Formula	Symmetry	Case	Functional	Energy relative to the unstrained structure [meV per atom]	Direction-averaged in-plane stress σip (positive for tension) [GPa]
ordered Hg0.8Zn0.2Te	I-4m2	+2.25% biaxial strain in the (110) plane	Stillinger-Weber (force field)	5.052	1.099